compound & symmetry & system & method & remark & result & observed \\
\hline
LaBi$_{2}$ScO$_{6}$ & P2$_{1}$ & - & r2SCAN+rVV10 & - & magnetic moment 0.00 μB/atom & - \\
Nb$_{2}$Mn & P4$_{2}$/mnm & - & r2SCAN & - & formation energy -0.02 eV/atom & - \\
Li$_{6}$SbH$_{2}$I & Fm$\bar{3}$m & - & HSE06 & - & theoretical least direct gap 2.33 eV; theoretical band gap with spin-orbit coupling 2.32 eV & - \\
SrCu$_{2}$RhN$_{3}$ & Pm & - & r2SCAN & the magnetic order is undecided & largest atomic moment 0.10 μB; magnetisation 0.01 T; size of the spin polarisation at Fermi level 6 % & - \\
NaLiCuOF$_{2}$ & P$\bar{1}$ & - & r2SCAN & - & formation energy -2.24 eV/atom & - \\
CoSnF$_{4}$ & Pna2$_{1}$ & - & r2SCAN+U+rVV10 & - & largest atomic moment 2.62 μB; magnetisation 0.00 T; lead of parallel spins over the best other order -11 meV per magnetic atom & - \\
AgCoS2 & R-3m & - & r2SCAN+rVV10 & - & volume 16.9 Å³/atom & - \\
Mn$_{3}$Fe & Immm & - & r2SCAN & - & magnetic moment 0.00 μB/atom & - \\
Ti$_{5}$Co$_{2}$Pd$_{13}$ & C2/m & - & r2SCAN & - & magnetic moment 0.06 μB/atom & - \\
Sc$_{2}$Ga$_{3}$N$_{5}$ & Pmn2$_{1}$ & - & PET-MAD, harmonic, on a structure that the potential relaxed and DFT didn't & - & lowest optical phonon at Γ (negative if imaginary) by a learned potential 60 cm⁻¹; highest phonon at Γ without the LO shift by a learned potential 746 cm⁻¹; lowest phonon among the waves that double the cell (negative if imaginary) by a learned potential 35 cm⁻¹; most imaginary phonon (negative, or 0 if there is none) by a learned potential 0 cm⁻¹; top of the phonon spectrum by a learned potential 751 cm⁻¹; mean phonon frequency by a learned potential 397 cm⁻¹ & - \\
MoRuAu$_{2}$O$_{6}$ & Pm & - & r2SCAN & - & volume 15.7 Å³/atom & - \\
Pt$_{4}$AsS$_{3}$ & P$\bar{4}$2m & - & r2SCAN & - & magnetic moment 0.00 μB/atom & - \\
BiInS$_{2}$ & P2$_{1}$/m & (20$\bar{1}$)-oriented surface & r2SCAN+rVV10 & - & surface energy 0.53 J/m2 & - \\
Sr$_{3}$Ti$_{2}$VN$_{6}$ & P4/nmm & - & r2SCAN & - & shear modulus 52 GPa; Young's modulus 137 GPa & - \\
infinite-layer CaCuO$_{2}$ & - & - & r2SCAN+U & - & shear modulus 74 GPa; Young's modulus 189 GPa & - \\
MnFe$_{2}$Ni$_{9}$ & P$\bar{3}$m1 & - & r2SCAN & - & bulk modulus 204 GPa & - \\
Zr$_{2}$Nb$_{6}$Fe$_{11}$ & P$\bar{6}$m2 & (20$\bar{2}$1)-oriented surface & r2SCAN & - & surface energy 2.55 J/m2 & - \\
Mn6CrO7 & P-4m2 & - & r2SCAN+U & - & density 4.51 g/cm³; energy above competing phases 54 meV/atom & - \\
FeCo & P4/mmm & - & OFR2 & - & largest atomic moment 2.57 μB; magnetisation 2.22 T; size of the spin polarisation at Fermi level 52 %; lead of parallel spins over the best other order 9 meV per magnetic atom & Fe0.5Co0.5 (B2, Pm-3m): ordered moment 3 μB (for Fe, ordered alloy, approximate value, polarised neutron diffraction); FeCo (phase not stated): saturation magnetisation 2.4 T (approximate value, 50% Co) \\
CrGe2 & I4/mcm & - & r2SCAN & - & density 7.00 g/cm³; energy above competing phases 115 meV/atom; cohesive energy 3.64 eV/atom; states at Fermi level 0.27 per eV per atom & - \\
SbAsTe$_{2}$Se & Pnma & - & r2SCAN+rVV10 & - & theoretical least direct gap 0.54 eV & - \\
Cr$_{2}$SiOSe$_{4}$ & R3m & - & r2SCAN+rVV10 & - & volume 21.1 Å³/atom & - \\
Cu$_{5}$C$_{2}$S & P1 & nonmagnetic calculation & r2SCAN & - & volume 12.9 Å³/atom & - \\
Sr$_{2}$TiVN$_{4}$ & P4/nmm & (001)-oriented surface & r2SCAN & - & surface energy 0.71 J/m2 & - \\
In$_{5}$AlO$_{4}$ & P2/m & - & r2SCAN & - & formation energy -1.53 eV/atom & - \\
Sc$_{2}$Sn$_{3}$N$_{4}$ & P3m1 & - & r2SCAN+rVV10 & - & density 5.23 g/cm³; energy above competing phases 65 meV/atom; cohesive energy 5.17 eV/atom; states at Fermi level 0.18 per eV per atom & - \\
TiW$_{3}$ & Immm & - & r2SCAN & - & magnetic moment 0.00 μB/atom & - \\
MnAl$_{2}$VS$_{5}$ & P2/m & - & HSE06 & - & theoretical band gap 1.80 eV & - \\
Mg$_{2}$Al$_{2}$O$_{5}$ & C2/m & - & r2SCAN & - & theoretical band gap 5.61 eV & - \\
RuWO$_{4}$N & P4$_{2}$/ncm & - & r2SCAN+rVV10 & - & volume 11.1 Å³/atom & - \\
Ge$_{5}$Te$_{3}$ & Cmcm & - & r2SCAN+rVV10 & - & density 5.45 g/cm³; energy above competing phases 72 meV/atom; cohesive energy 3.46 eV/atom; states at Fermi level 0.13 per eV per atom & - \\
Ba$_{2}$AgC & Cmce & - & r2SCAN & - & density 5.05 g/cm³; energy above competing phases 12 meV/atom; cohesive energy 3.82 eV/atom; states at Fermi level 0.56 per eV per atom & - \\